{"formula": "fluorinated bixbyite In2O3(111), with 3.4 F per nm²", "case": "ligand transfer F* + SiHCl(CH3)2 → Cl* + SiHF(CH3)2, which hands Cl to a top In atom (originally bonded to 3 O and 3 F), 1.78 nm² cell", "xc": "r²SCAN+rVV10", "remark": "the reagent may bind far more strongly at the surface's O", "change in zero-point energy from the adsorbed state to the transition state [eV]": 0.00, "zero-point energy change upon adsorption prior to reaction [eV]": 0.03}
{"formula": "solid Hf(C15H28N3)(NMe2)3 (C15H28N3 has SMILES CN(C)C(=NC1CCCCC1)[N-]C1CCCCC1)", "case": "hypothetical P21/c molecular crystal with 4 formula units in the primitive cell, packing taken from the Ti analog", "xc": "r²SCAN-D4//rev-vdW-DF2", "remark": "the same calculation in rev-vdW-DF2 missed its lab check on differences between like compounds", "static-lattice sublimation energy [kJ/mol]": 127.3, "subl. enthalpy (298 K, ΔE_static − 2RT approximation) [kJ/mol]": 122.4, "D4 term of the sublimation energy excluding zero-point and thermal effects [kJ/mol]": 90.3}